Calculated properties

Compound, Space group, Case, Functional, Remark, Result
Cl substituting for Si at the (101) twin boundary in C54 TiSi2, -, "2.49 solute atoms per nm², with a the shortest axis and c the longest", r²SCAN + Landauer transport, this method missed its lab check on pure metals' clean boundaries; the solute hardly binds there; the solute's site lies off the boundary plane; may not be converged, specific resistance added to the clean boundary's 0.178 fΩ m²; specific resistance 1.16 fΩ m²; mean electron reflection probability 42.7 %; Landauer conductance per area 0.3685 ×10¹⁵ S/m²
dissociation of adsorbed CH₂CHCH into CHCHCH* and H* on Ni-terminated δ-Ni₂Si(100) (lattice parameters b < a < c) bearing 15.3 Si atoms per nm², -, lateral cell area: 1.05 nm², harmonic transition-state theory on rev-vdW-DF2, this method missed its lab check on clean surfaces' barriers, "log10 of the backward rate constant in s⁻¹ (300 °C, per site at unit coverages) 2.1"
cubic Y2O3, Ia-3, "F on O's site next to F on O's site, charge 0, atom: Y with 4 O at 2.21 to 2.32 Å and 2 F at 2.32 to 2.56 Å, 2.2 Å from the defect", r²SCAN, -, Bader charge of Y (ground state) 2.00 e; change in the Bader charge of Y (from the perfect crystal) -0.20 e
clean Cu(100) surface, -, "surface Cu atom (bonded to 8 Cu, and to Xe of the adsorbate; level with the adsorbate-free surface's top heavy atom) beside reacted XeF2 (split into Xe (on Cu) and 2 × F (on Cu)), adsorption density 0.99 nm⁻²", RPBE ΔSCF on r²SCAN+rVV10 geometries, "its lab check passed, but had no case like this; other products may be lower", "core-level Cu 2p3/2 binding energy (from the Fermi level, calibrated to one measured line) 932.51 eV; core-level Cu 2p3/2 binding-energy shift (relative to the substrate's own line) -0.30 eV"
β-phase Si₃N₄ (0001) surface with areal densities of 6.0 OH/nm² and 6.0 NH/nm², -, "band of the N-H stretch of hydrogen-bonded NH bonded to two Si (one mode per cell) at the reacting site before the step O-H* + Hf(NMe2)4 → O-Hf(NMe2)3* + HNMe2, A_cell = 1.5 nm²", rev-vdW-DF2, such values missed their lab check in r2SCAN+rVV10, harmonic wavenumber 3279 cm-1
amorphous phase of In-Ga-Zn-O with 1:4:1 cation stoichiometry, -, "O atom (bonded to 3 Ga; 2.90 Å from the defect) at interstitial H (charge -1; as a hydroxyl; nearest metals Ga at 2.4 Å, Ga at 2.5 Å, Ga at 2.6 Å, Ga at 3.0 Å and In at 3.1 Å)", r²SCAN, "such values missed their lab check; a learned potential made the glass; metals trap two of the electrons, and in HSE06 such forms are almost never as stable as charge +1", quadrupole coupling C_Q of ¹⁷O 4.97 MHz; field-gradient asymmetry η 0.48
amorphous oxide of In and Ga in the atomic ratio 1:2, -, "O atom (bonded to 1 In and 2 Ga at 1.85 to 2.11 Å), non-defective cell, melt-quench realization 4", HSE06 on r²SCAN geometries, such values missed their lab check; a learned potential made the glass, quadrupole coupling C_Q of ¹⁷O 5.56 MHz
V at an Zr site in a-ZrB₂, -, site-averaged, RPBE on r²SCAN geometries, not checked against measurements; a learned potential made the glass; sites were chosen for an easy hop of the host's atom, barrier to hop into a neighbouring Zr vacancy 1.55 eV
low-cristobalite SiO₂(101) carrying 4.9 single silanol (≡Si–OH) sites per nm², -, "etch step (*NH)Si(CH3)3 + H2O(g) → *NH2 + Si(CH3)3(OH)(g) (H2O breaking the last Si-N back bond), 1.63 nm² slab model", rev-vdW-DF2//r²SCAN+rVV10, r2SCAN+rVV10 missed its lab check on barriers; a lower path may exist, activation barrier (from the adsorbed state) 1.17 eV; transition-state energy (relative to the separated reactants) 0.51 eV; reverse barrier (from the adsorbed products) 0.98 eV
w-AlN, -, "Al-site Pt, net magnetization 1 μB (q = +2), 2 μB (q = +1)", HSE06, "from an extrapolated curve; such barriers missed their lab check, and real ones can be far lower", classical capture barrier from the configuration-coordinate curves (hole capture at charge +1) 0.00 eV
"bare, unpassivated (101̄0) GaN", -, "F atom (bonded to Ga of the surface; F-surface Ga 1.74 Å) of reacted NF3 (split into N2 (with N from the slab, on Ga) and 3 × F (on Ga)), adsorption density 1.01 nm⁻²", r²SCAN on r²SCAN+rVV10 geometries, other products may be lower, "Bader charge of F (ground state) -0.72 e; Bader charge of F (with the core hole, counting its charge) 0.03 e; adsorbate's gain of Bader electrons with the core hole (which overstates the charge transfer) 0.29"
O at an interstitial site near the interface between the MoS₂ monolayer and its amorphous Al₂O₃ overlayer, -, "site 2.1 Å deep on the a-Al₂O₃ side of interface 1, coordination 1 Al + 1 O for q = +2, 2 Al + 1 H for q = -2", HSE06+D3(BJ), one site in one model; the defect moves or rebonds away from this site; its depth differs with its charge; this method missed its lab check, effective correlation energy U (charge 0) 1.92 eV
"hydroxylated α-Al2O3(0001), with 15.3 bridging OH per nm²", -, "band of the O-H stretch of hydrogen-bonded OH bonded to two Al (2 modes per cell) at the reacting site before the step O-H* + (O)2HfCl2* → (O)3HfCl* + HCl (earlier: HfCl4 binds at O-H and loses Cl as HCl, then the grafted group loses Cl as HCl to another O-H), 1.4 nm² cell", r²SCAN+rVV10, such values missed their lab check in r2SCAN+rVV10, harmonic wavenumber of the band's lowest mode 3600 cm-1; harmonic wavenumber of the band's highest mode 3613 cm-1
Al(CH3)2 adsorbed on Al-terminated RuAl(100) precovered with 14.9 Al per nm², -, 1.07 nm² cell, rev-vdW-DF2, the layer is metastable, net Bader charge on the adsorbate 0.49 e; work function change on adsorption 0.24 eV; highest harmonic wavenumber of the adsorbate 3005 cm-1
clean Pd(111) surface, -, "C atom (bonded to 3 H and C; one of 2 alike) of intact adsorbed acetylacetone (enol), adsorption density 0.95 nm⁻²", RPBE ΔSCF on r²SCAN+rVV10 geometries, not checked against measurements, "core-level C 1s binding-energy shift (relative to C bonded to 3 H and C in gaseous Hacac, a mean over 2 such atoms, after adding the adsorbate-free surface's work function) -1.57 eV"
monoclinic HfO₂(001)/amorphous SiO₂ stack, -, Si atom (bonded to 3 O at 1.66 to 1.71 Å and 1 Hf at 3.08 Å; 1.3 Å from the defect's centre; 0.7 Å into the amorphous SiO2 from the interface) at an O vacancy (charge 0; 0.6 Å into the amorphous SiO2 from the interface) in a stack, HSE06 ΔSCF, atoms' shifts narrowly missed their lab check; one small model of the interface; the frozen core made Si's shifts 12% too large in test molecules, core-level Si 2p binding-energy shift (relative to the mean line inside the amorphous SiO2 without the defect) -2.14 eV
tetragonal Al₃Os₂, I4/mmm, "unsupported nanowire of diameter 0.75 nm with its axis along [100], made, 10 atoms per unit cell, composition Al₆Os₄", r²SCAN, "magnetic here, unlike the bulk, perhaps spuriously; functionals differ widely on its moments; another spin state competes; another spin state is nearly tied, and may conduct very differently", density of states at the Fermi level 0.637 states/(eV atom)
clean Ir(111) surface, -, "band of the antisymmetric deformation of CH3 bonded to Si (mixed with the antisymmetric deformation of CH3 bonded to N; umbrella of CH3 bonded to N; 5 modes per cell) at the reacting site after the step SiMe3* → SiMe2* + Me* (earlier: SiMe3(NMe2) dissociates at its bond to NMe2), A_cell = 1.0 nm²", rev-vdW-DF2, such values missed their lab check in r2SCAN+rVV10; the product may have lower forms, harmonic wavenumber (intensity-weighted mean) 1376 cm-1
rutile SnO₂, P4₂/mnm, "defect pair of Sn-site In and Sn-site In, charge +1, spin 3/2, about C1 symmetry, nucleus: In with 6 O at 2.06 to 2.29 Å, part of the defect, 2.22 Å from the atom with the most spin", HSE06, "a lower, rearranged state exists; a state with opposed spins is lower; the ground state is unsure; the isotropic part lacks core polarization", principal ¹¹⁵In hyperfine value (smallest in size) -38.7 MHz; principal ¹¹⁵In hyperfine value (middle in size) -39.4 MHz; principal ¹¹⁵In hyperfine value (largest in size) -41.0 MHz
polar orthorhombic (Pca21) HfO2 with N on 1.56% of the anion sites and H on 1.56% of the anion sites, -, "stress-free, Hf32O62NH cell, uniform polarization reversal through the tetragonal structure", r²SCAN+rVV10, -, volume per cation site (at the transition state) 33.09 Å³; calculated band gap (at the transition state) 4.7 eV
NbSi2, P6222, Re on Nb's site, optB86b-vdW on r²SCAN geometries, not checked against measurements, solution energy (against bulk Re and bulk Nb) 0.93 eV
Si(110) surface with each topmost Si atom bonded to one H atom, -, "etch step (*Si)(*SiH)2SiI + I2(g) → (*Si)(*SiH)SiI2 + *SiHI (I2 breaking the Si-Si chain bond), 1.25 nm² slab model", r²SCAN+rVV10, -, zero-point correction to the activation barrier (from the adsorbed state) 0.02 eV; zero-point correction to the transition-state energy (relative to the separated reactants) 0.02 eV; zero-point correction to the adsorption energy before reaction 0.01 eV; zero-point correction to the reaction energy (from the separated reactants to the product) 0.03 eV
InGaZnO4, P2/m, "Ir on Ga's site, Ga and Zn ordered in rows, charge 0, spin 1, about Cs symmetry, nucleus: Ga with 5 O at 1.91 to 2.04 Å, 3.12 Å from the atom with the most spin", HSE06, the isotropic part lacks core polarization, isotropic ⁶⁹Ga hyperfine coupling a -14.5 MHz; axial ⁶⁹Ga hyperfine coupling b (A∥ = a + 2b) 0.37 MHz
InAl3As4, P-43m, "Pt on Al's site, an ordered alloy, in the growth that favours it most, with chemical potentials relative to the elements of -1.24 eV for Pt and -0.98 eV for Al", r²SCAN with HSE06 band edges, not checked against measurements, formation energy with Fermi level at valence band top (charge +3) 2.79 eV; formation energy with Fermi level at valence band top (charge +2) 2.30 eV; formation energy with Fermi level at valence band top (charge +1) 2.15 eV; formation energy with Fermi level at valence band top (charge -1) 3.77 eV; formation energy with Fermi level at valence band top (charge -2) 5.51 eV; formation energy with Fermi level at valence band top (charge -3) 7.80 eV